| Compound | Case | Theory | Remark | K electron valley energy relative to the conduction band bottom in the undoped host [eV] | Variation with doping of Ec,K − E_CBM [eV] | Depth of the valence valley at K below the valence band edge in the undoped host [eV] |
|---|---|---|---|---|---|---|
| Zr-doped 2H-MoTe2 (P63/mmc) with 4.17% of Mo sites substituted (5.4×10²⁰ cm⁻³) | bulk layered material, dopants in the neutral charge state, periodically repeated, pristine-host r2SCAN+rVV10 cell, C2v (mm2) point symmetry at the dopant site, without SOC | LAK on r²SCAN+rVV10 geometries | not checked against measurements; another form is close in energy, and other methods may prefer it | 0.172 | 0.016 | 0.025 |